B2 on the (10-15) surface of ruthenium by r2SCAN+rVV10//rev-vdW-DF2 (remark: the same calculation in rev-vdW-DF2 missed its lab check; some starts fell apart, so it may be short-lived) → formation energy (against BH3(g) and H2(g)) -3.16 eV
single O2 molecule in an interstitial position in amorphous InGaZnO4, at a site beside a void where it rests at charge 0 as a triplet O2 molecule, with O bonded to no metal, and O bonded to no metal, Fermi level at the conduction band minimum, against O2 gas by HSE06 (relaxed in HSE06) (remark: a learned potential made the glass; not checked against measurements, and a related check on crystals missed; without dispersion; one site in one model; includes a lasting rearrangement of the glass) → formation energy (charge 0) 1.21 eV
Mo(CH3C(O)CHC(CH2)O)/Mo(111) by optB88-vdW//rev-vdW-DF2 (remark: the same calculation in rev-vdW-DF2 missed its lab check) → formation energy (against Mo(s), CH4(g), H2O(g) and H2(g)) 2.44 eV
substitutional Cl on the O site in amorphous Ga-Zn-O (Ga:Zn = 1:1), at an O site originally bonded to Ga at 1.79 Å, Zn at 1.90 Å, Zn at 1.95 Å, Fermi level at the conduction band minimum, against ½Cl2 and ½O2 by r²SCAN (remark: a learned potential made the glass; not checked against measurements; one site in one model) → formation energy (charge +1) 1.88 eV